{"compound": "InGaZnO4 (amorphous)", "system": "O atom (bonded to 1 In, 1 Ga and 1 Zn at 1.81 to 2.13 Å), defect-free, quenched sample 4", "method": "HSE06 on r2SCAN geometries", "remark": "such values missed their lab check; a learned potential made the glass", "nuclear quadrupole coupling constant C_Q of ¹⁷O [MHz]": 4.20}
{"compound": "RuCp2 adsorbed on Ru(0001) precovered with 10.1 O per nm²", "system": "1.59 nm² cell", "method": "r2SCAN+rVV10//rev-vdW-DF2", "remark": "the same calculation in rev-vdW-DF2 missed its lab check on clean surfaces; includes a transfer of charge that depends on the cell, and is probably overstated; it binds differently on the clean surface", "E_ads − E_ads(clean surface), positive if weaker [eV]": 0.50}
{"compound": "monoclinic HfO2", "space_group": "P21/c", "system": "Nb on Hf's site next to Si on Hf's site, charge +1, C1 symmetry", "method": "RPBE at r2SCAN's lattice", "average distance between the defect Si atom and 3 neighboring O atoms [Å]": 1.679}
{"compound": "the aqueous oxidation of the Ge-Sn bond of GeH2(OH)-SnH3 (a cluster model of GeSn) by H2O2", "system": "3 further explicit waters, etchant at 1 mol/L, one-step oxidation", "method": "ωB97M-V/C-PCM//B3LYP-D4", "remark": "this method missed its lab check", "G(reactant complex) − G(separated reactants) at 25 °C [kJ/mol]": 28.2, "product-complex free energy at 25 °C, referenced to the free reactants [kJ/mol]": -341.8}